DFT results

| formula | symmetry | system | functional | remark | result |
|---|---|---|---|---|---|
| wurtzite GaP | P6₃mc | biaxially strained by -2.25% in the (112̄0) plane, cell otherwise fixed | GGA-PBEsol | - | ΔE vs. the undeformed cell 15.11 meV per atom; average in-plane stress (tensile positive) -5.239 GPa |
| Hf3Pt2SSe9 | P3m1 | +1% uniaxial strain along [1-100], other dimensions held | r2SCAN+rVV10 | - | ΔE vs. the undeformed cell 1.037 meV per atom; uniaxial tensile stress (negative in compression) 1.397 GPa |
| ZrAgGa2 | P4/mmm | +3% biaxial strain in the (001) plane | SOGGA | doubtful | ΔE vs. the undeformed cell 15.19 meV per atom |
| SeTe₂ | P1 | +0.5% biaxial strain parallel to (001) | DFT-LDA | - | ΔE vs. the undeformed cell 0.518 meV per atom; average in-plane stress (tensile positive) 0.559 GPa |
| InCd₂CuSe₄ | Cm | biaxially strained by +2% in the (010) plane, cell otherwise fixed | r2SCAN+rVV10 | - | ΔE vs. the undeformed cell 8.028 meV per atom; average in-plane stress (tensile positive) 2.348 GPa |
| In2Al2P3Sb | R3m | +2% biaxial strain in the (11-20) plane | r²SCAN | - | ΔE vs. the undeformed cell 8.713 meV per atom; average in-plane stress (tensile positive) 2.716 GPa |
| InZnAsSe | R3m | -1% biaxial strain parallel to (0001) | TM | - | ΔE vs. the undeformed cell 1.895 meV per atom; average in-plane stress (tensile positive) -1.190 GPa |
| AlLu | Pm3̄m | uniaxial ε_[001] = +1.6%, ε_⊥ = 0 | SevenNet-l3i5 (machine-learned potential) | - | ΔE vs. the undeformed cell 1.218 meV per atom; uniaxial tensile stress (negative in compression) 1.103 GPa |
| ZnNaRbS₂ | C2/c | under +1.8% shear between [010] and [100] | r²SCAN | - | ΔE vs. the undeformed cell 0.388 meV per atom; stress in shear 0.272 GPa |
| IrN2 | P21/c | -1.5% uniaxial strain along [100] | PET-OMat-S (machine-learned potential) | - | ΔE vs. the undeformed cell 4.444 meV per atom; uniaxial tensile stress (negative in compression) -10.13 GPa |
| InAlO3 | R3m | +1.5% uniaxial strain along [11-20], other dimensions held | PET-OMAD-S (machine-learned potential) | - | ΔE vs. the undeformed cell 2.211 meV per atom; uniaxial tensile stress (negative in compression) 4.284 GPa |
| zinc-blende GaN | - | uniaxial [111] strain of +1.5% | Tersoff (force field) | - | ΔE vs. the undeformed cell 2.534 meV per atom; uniaxial tensile stress (negative in compression) 4.776 GPa |
| β-cristobalite SiO₂ | I4̄2d | under +1.2% shear between [110] and [001] | r²SCAN | - | ΔE vs. the undeformed cell 0.421 meV per atom; stress in shear 0.278 GPa |
| rutile GeO₂ | - | uniaxial [001] strain of +1% | PET-OMat-S (machine-learned potential) | - | ΔE vs. the undeformed cell 1.160 meV per atom; uniaxial tensile stress (negative in compression) 3.723 GPa |
| Sc₂S₂Se | Immm | uniaxial ε_[001] = +2%, ε_⊥ = 0 | DFT-LDA | - | ΔE vs. the undeformed cell 1.898 meV per atom; uniaxial tensile stress (negative in compression) 1.547 GPa |
| CuLaO₂ | P6₃/mmc | -0.5% biaxial strain parallel to (0001) | AM05 | - | ΔE vs. the undeformed cell 0.485 meV per atom; average in-plane stress (tensile positive) -0.874 GPa |